DFT results

## amorphous InGaZnO<sub>4</sub>, O atom (bonded to 2 In and 2 Ga; 2.66 Å from the defect) at interstitial H (charge -1; as H on metal; nearest metals Ga at 1.8 Å, In at 2.0 Å, Ga at 2.9 Å, In at 2.9 Å and In at 3.0 Å)
r2SCAN meta-GGA results
remark: not checked against measurements; a learned potential made the glass; usually not the lowest form at this charge; without the cell's charged background, about 0.2 eV higher per unit of positive charge; with the core hole its sign may differ
initial-state O 1s binding-energy shift (relative to its element's mean in the defect-free film): 0.01 eV
initial-state O 1s binding-energy shift (relative to the same atom without the defect): 0.03 eV

## a-SiO<sub>2</sub> with a surface OH coverage of 4.1 per nm², reaction [C5H15N2Si]* + Ru(tmm)(CO)3 → [C5H15N2Si]Ru(tmm)(CO)2* + CO (Ru(tmm)(CO)3 = tricarbonyl(trimethylenemethane)ruthenium) at a full inhibitor layer of tris(dimethylamino)(methyl)silane (bound by SiMe(NMe2)3 + H* → SiC5H15N2* + C2H7N; 1.4 per nm²), surface cell area 1.45 nm²
rev-vdW-DF2//r2SCAN+rVV10 results
remark: not checked against measurements; an unconfirmed saddle; one patch of a glass that a learned potential made; the slab has a lower form
transition-state energy (relative to the separated reactants): 1.47 eV
activation barrier (from the adsorbed state): 2.07 eV

## reaction HCOOH* → HCO* + OH* on Ru(10-15) precovered with 0.6 cymene per nm², 1.69 nm² cell, cymene: p-cymene
harmonic transition-state theory on r2SCAN+rVV10//rev-vdW-DF2 results
remark: the same calculation in rev-vdW-DF2 missed its lab check on clean surfaces' barriers; the search may have missed a lower arrangement of the layer
log10 of the backward rate constant in s⁻¹ (300 °C, per site at unit coverages): -1.7

## a free-standing (111) film of 3 cation layers cut from polar orthorhombic (Pca21) HfO2, polar axis c, 1×2 cell, with 1 × (O²⁻ added on the positive face and O²⁻ taken off on the negative face) per 90 Å² cell
r2SCAN+rVV10 results
remark: not checked against measurements
mean bond length in cation layer 1 (counted from the polarization's positive face): 2.119 Å
mean bond length in cation layer 2 (counted from the polarization's positive face): 2.129 Å
mean bond length in cation layer 3 (counted from the polarization's positive face): 2.105 Å